Calculated properties

## CaNbVO$_{6}$ in Cm
rSCAN results
remark: doubtful: it includes the strain energy of another functional's geometry
energy relative to the composition-weighted average of CaV$_{2}$O$_{6}$ and CaNb$_{2}$O$_{6}$ in their C2/m forms: 15.57 meV per atom